Simulation summary

| crystal | space group | case | functional | remark | result |
|---|---|---|---|---|---|
| zinc-blende ZnS | F-43m | vacancy of S next to a vacancy of S, charge -2, atom: Zn with 2 S at 2.41 to 2.52 Å and 2 Zn at 2.56 to 2.58 Å, 2.2 Å from the defect | DFT-r2SCAN | the vacancy's electrons may be shared out unevenly | QTAIM atomic charge of Zn in the ground state 0.33 e; defect-induced change in the Bader charge on zinc -0.61 e |
| orthorhombic MoN | #62 | zinc atom occupying a nitrogen lattice site (ZnN) | DFT-r2SCAN | - | partial charge on zinc from Bader analysis -0.44 e; Zn magnetic moment 0 μB; Ω_rel 10.0 Å3; d_min(Zn-Mo) 2.36 Å; d_min(Zn-N) 2.84 Å |
| fluorinated ZnO(10-10) surface of wurtzite, 11.9 F per nm² | - | surface Zn atom (bonded to 2 F and O, and to Cl of the adsorbate; 1.2 Å below the adsorbate-free surface's top heavy atom) beside reacted TaCl5 (split into Cl4Ta (on F, O and Zn) and Cl (on Zn)), θ = 0.75 nm⁻² | r²SCAN on r²SCAN+rVV10 geometries | the surface is metastable, as it has a lower form; other products may be lower | Q_Bader of Zn (ground state) 1.37 e; net Bader charge of the core-ionized zinc atom, core-hole charge included 1.96 e |
| one Zn atom on a substrate-free 1H-MoTe2 single layer with an isolated Te vacancy in the upper atomic plane of Te | - | relaxed adsorption geometry, approach from above | r²SCAN+rVV10 | - | atoms-in-molecules (AIM) charge on Zn 0.12 e; local magnetic moment on the Zn atom from Hirshfeld partitioning 0.18 μB; net spin moment 2 μB; shortest Zn–Mo interatomic distance 2.62 Å |
| GaN | - | arsenic-zinc pair (AsN–ZnGa), charge +1, atom: Zn with 3 N at 1.94 Å and 1 As at 2.35 Å, part of the defect | DFT-r2SCAN | the ground state's spin is unsure | QTAIM atomic charge of Zn in the ground state 0.99 e |
| cubic PtAl2 | #225 | vacancy-mediated migration of zinc, Al-site substitutional–vacancy pair, vacancy also on the Al site | DFT-r2SCAN | - | net Bader charge of the Zn atom in the transition state 0.37 e; local magnetic moment on Zn in the transition state 0 μB; saddle-point relaxation volume -4.2 Å3; shortest Zn–Pt separation in the transition-state geometry 2.57 Å; shortest Zn–Al separation in the transition-state geometry 2.87 Å |
| cubic Mo3Si | #223 | interstitial zinc (Zn_i) diffusion | DFT-r2SCAN | - | net atomic charge of Zn from Bader analysis, lowest-energy state -0.77 e; local magnetic moment on Zn in the most stable configuration 0 μB; relaxation volume in the lowest-energy state 19.4 Å3; d_min(Zn-Si) in the lowest-energy configuration 2.08 Å; d_min(Zn-Mo) in the lowest-energy configuration 2.43 Å |